r²SCAN predicts that IrBO₃(101̄0) (P6₃/m, #176) has an ionization potential of 5.82 eV. r2SCAN+rVV10 gives NaGe₂Br₅(101̄) (C2, #5) an ionization potential of 6.01 eV. r2SCAN+rVV10 predicts that AgGaSi₂P₄(010) (Pc, #7) has an ionization potential of 5.51 eV. r²SCAN gives the (101) surface of BiScO4 (P2/c) an ionization potential of 6.00 eV. r²SCAN predicts that the (11-2) surface of BaSi(PO4)2 (C2/m) has an ionization potential of 7.49 eV. r²SCAN predicts that La₃GaO₆(110) (Cmc2₁, #36) has an ionization potential of 4.96 eV. r²SCAN predicts that BaB₂C₁₆(001) (Cmmm, #65) has an ionization potential of 1.92 eV. r²SCAN predicts that Rh₂O₃(100) (Pbcn, #60) has an ionization potential of 4.82 eV. r2SCAN+rVV10 gives wurtzite InN(101̄0) an ionization potential of 5.27 eV. r²SCAN gives B₆TeO₁₂(112̄0) (P6, #168) an ionization potential of 7.42 eV. r2SCAN+rVV10 predicts that ZnIn₂GeN₄(110) (Pmn2₁, #31) has an ionization potential of 5.43 eV. r2SCAN+U gives the (100) surface of Zn2Ni3O8 (P4332) (no spin) an ionization potential of 6.57 eV.